{"compound": "dibismuth triselenide (Bi₂Se₃)", "space_group": "C2/m", "system": "(101̄) surface", "method": "r2SCAN+rVV10", "remark": "perhaps lowered by a distortion", "specific surface energy [J/m^2]": 0.24}